Calculated properties

[r²SCAN+rVV10] Cs2CaMgAs2 in Ibam: electron effective mass along the a axis = 0.42 m_e, electron effective mass along [001] = 0.45 m_e, electron effective mass along the b axis = 1.1 m_e
[r²SCAN+rVV10] MgPTe3 in C2/m: electron effective mass along the b axis = 0.33 m_e, effective electron mass at 17° to the [10−1] direction = 0.39 m_e, effective electron mass at 12° to the [101] direction = 1.1 m_e
[r²SCAN+U] Cr2Ti4O11 in P-1: effective mass of electrons (5° from the normal to the a–c plane) = 0.91 m_e, electron effective mass in a direction tilted 4 degrees from the a axis = 3.3 m_e
[r2SCAN] Nb4Ni5Sn5 in I-4: effective mass of conduction electrons within the a–b plane = 0.84 m_e, electron effective mass along [001] = 0.89 m_e
[r2SCAN] AgCrZrS4 in Imma: electron effective mass along the b axis = 0.38 m_e, electron effective mass along the a axis = 0.53 m_e, electron effective mass along [001] = 1.3 m_e
[r2SCAN] ZnIn2SnO6 in R3: effective mass of conduction electrons within the a–b plane = 0.21 m_e, electron effective mass along [001] = 0.21 m_e
[r²SCAN+rVV10] Ba2ZnAs2 in Cmc21: electron effective mass along [001] = 0.38 m_e, electron effective mass along the a axis = 0.49 m_e, electron effective mass along the b axis = 2.1 m_e
[r2SCAN] CsTaV2O8 in P21/m: electron effective mass along the b axis = 2.2 m_e, electron effective mass in a direction tilted 6 degrees from the a axis = 4.5 m_e, effective mass of electrons at an angle of 6° to the normal of the ab plane = 24 m_e
[r²SCAN+rVV10] Li2TeBr6 in P-31m: effective mass of conduction electrons within the a–b plane = 1.1 m_e, electron effective mass along [001] = 0.79 m_e
[r²SCAN+rVV10] Na3NdEr2Se6 in C2/m: electron effective mass along the a axis = 0.44 m_e, electron effective mass along the b axis = 0.45 m_e, effective mass of electrons along the ab-plane normal = 0.66 m_e
[r2SCAN] Ca4LuO(BO3)3 in Cm: conduction-band effective mass at 7° from the c axis = 0.44 m_e, electron effective mass along the b axis = 0.74 m_e, electron effective mass m* along a direction tilted 7° from the reciprocal axis a* = 0.86 m_e
[r2SCAN] KCuNpS3 in Cmcm: electron effective mass along [001] = 2.6 m_e, electron effective mass along the a axis = 2.7 m_e, electron effective mass along the b axis = 28 m_e
[r2SCAN] Ca2BeGe2O7 in P-421m: effective mass of conduction electrons within the a–b plane = 0.47 m_e, electron effective mass along [001] = 0.49 m_e
[r²SCAN+rVV10] Cs2SnI4Br2 in C2/m: electron effective mass along the b axis = 0.26 m_e, electron effective mass along [001] = 0.27 m_e, effective electron mass along a* = 0.39 m_e
[r²SCAN+U] MgFeAlO4 in P4122: electron effective mass along [001] = 4.0 m_e
[r²SCAN+rVV10] Ba3GaSe4Cl in Pnma: electron effective mass along the b axis = 0.50 m_e, electron effective mass along the a axis = 0.84 m_e, electron effective mass along [001] = 1.5 m_e
[r2SCAN] LiLa2ScS5 in Cmc21: electron effective mass along the a axis = 0.45 m_e, electron effective mass along [001] = 0.50 m_e, electron effective mass along the b axis = 1.2 m_e
[r2SCAN] Zn3(AsO4)2·4H2O in P-1: electron effective mass at 9° from the b axis = 0.40 m_e, electron effective mass m* along a direction tilted 9° from the reciprocal axis a* = 0.42 m_e, effective mass of electrons at an angle of 4° to the normal of the ab plane = 0.49 m_e
[r2SCAN] Cu3(SeO3)2Cl2 in P-1: electron effective mass along the a axis = 3.0 m_e
[r2SCAN] RbNaYF5 in C2/c: effective electron mass at 7° to the [10−1] direction = 0.58 m_e, electron effective mass along the b axis = 0.62 m_e, effective electron mass at 14° to the [101] direction = 0.63 m_e
[r²SCAN+rVV10] Tl3Y2USe6 in C2/m: electron effective mass along the a axis = 0.67 m_e, electron effective mass along the b axis = 0.70 m_e, effective mass of electrons along the ab-plane normal = 5.4 m_e
[r²SCAN+rVV10] Tl2ScPuS4 in P2/m: electron effective mass along the b axis = 4.2 m_e, electron effective mass in a direction tilted 2 degrees from the a axis = 5.2 m_e, effective mass of electrons at an angle of 2° to the normal of the ab plane = 23 m_e
[r²SCAN+rVV10] Ba2MnSe3 in Pnma: electron effective mass along the b axis = 0.46 m_e, electron effective mass along the a axis = 0.68 m_e, electron effective mass along [001] = 0.82 m_e
[r2SCAN] CaCuP4O12 in C2/c: electron effective mass along [001] = 19 m_e, electron effective mass along the b axis = 32 m_e